Computed values

| Crystal | Symmetry | Theory | Remark | Heat of formation [eV per atom] | expt. |
|---|---|---|---|---|---|
| monoclinic CsIBr | Cm, #8 | MS1 | doubtful: it includes the strain energy of another functional's geometry | -1.30 | - |
| tetragonal HfNiSiAs | P4/nmm, #129 | MACE-MPA-0 (machine-learned potential) | - | -0.63 | - |
| tetragonal Mn3CoNi4 | P4/mmm, #123 | PBEsol | - | 0.03 | - |
| trigonal TlGeP | P3m1, #156 | r2SCAN | - | 0.12 | - |
| tetragonal Ba2Ni3PdP8 | P-4m2, #115 | HSE06 | doubtful: it includes the strain energy of another functional's geometry | -0.73 | - |
| monoclinic LaAu2GaO4 | C2/m, #12 | PBEsol | - | -1.60 | - |
| tetragonal Ti3NbCoAl5 | P4mm, #99 | PBEsol | - | -0.43 | - |
| tetragonal Al4PNSb2 | I-42m, #121 | HSE06 | doubtful: it includes the strain energy of another functional's geometry | -0.43 | - |
| monoclinic Cu2Ge2PBi3 | C2, #5 | SOGGA | doubtful: it includes the strain energy of another functional's geometry | 0.21 | - |
| monoclinic ordered Al0.625Ga0.375P0.75Sb0.25 | Cm, #8 | PBEsol | - | -0.35 | - |
| orthorhombic silver antimony disulfide | Pma2, #28 | TM | doubtful: it includes the strain energy of another functional's geometry | -0.19 | AgSbS2 (phase not stated): formation enthalpy -103 kJ/mol (298 K, EMF) |
| Sr5CaMg4 | P4/mmm | OFR2 | doubtful: it includes the strain energy of another functional's geometry | -0.04 | - |
| orthorhombic AuTl | Pnma, #62 | r2SCAN | - | -0.05 | - |
| rhombohedral IrAlF6 | R-3, #148 | LAK | doubtful: it includes the strain energy of another functional's geometry | -2.82 | - |
| rhombohedral LaPt4NiGa2 | R-3m, #166 | vdW-DF2 | - | -0.66 | - |
| rhombohedral GdTlS2 | R-3m, #166 | MACE-MPA-0 (machine-learned potential) | - | -1.50 | - |
| tetragonal CeOBiS2 | P4/nmm, #129 | rev-vdW-DF2 | - | -1.87 | - |
| orthorhombic Fe3Co3Pt2 | Pmm2, #25 | WC | doubtful: it includes the strain energy of another functional's geometry | -0.05 | - |
| triclinic C6H3I2NO3 | P-1, #2 | optB88-vdW | doubtful: it includes the strain energy of another functional's geometry | -0.20 | - |
| orthorhombic Cr2NbVO8 | Pmmm, #47 | PBEsol | - | -2.27 | - |
| tetragonal ZrGaMg2 | I4/mmm, #139 | PET-OMAD-S (machine-learned potential) | - | -0.11 | - |
| rhombohedral Sr3Sc4O9 | R3, #146 | HSE06 | - | -3.42 | - |
| Zr5C4O | R-3m | HSE06 | - | -1.37 | - |
| cubic Cu4HF3 | Pm-3m, #221 | HSE06 | - | -0.63 | - |
| trigonal CoAg3C6N6 | P-31m, #162 | MS1 | doubtful: it includes the strain energy of another functional's geometry | 0.37 | - |
| trigonal ordered TiReS1.5Te2.5 | P3m1, #156 | HSE06 | doubtful: it includes the strain energy of another functional's geometry | -0.41 | - |
| tetragonal LiFeS2 | I-42d, #122 | HSE06 | - | -0.96 | - |
| VWAl | P3m1 | RPA@r2SCAN | - | -0.13 | - |
| tetragonal ordered Hf0.5Ti0.5NiCuIn | I-4, #82 | BLYP | doubtful: it includes the strain energy of another functional's geometry | -0.09 | - |
| cubic Zr3P4 | I-43d, #220 | PBEsol | - | -1.21 | - |
| Ca2Au4GaGe3 | P-4m2 | LDA | doubtful: it includes the strain energy of another functional's geometry | -0.55 | - |
| trigonal LaCu3Sb2 | P-3m1, #164 | r2SCAN | - | -0.44 | - |